Crystal & Space group & Case & Method & Electron affinity [eV] \\
\hline
trigonal CaMg₂Sb₂ & P3̄m1 & (101̄1) facet, 17.7 Å thick & r²SCAN & 4.0 \\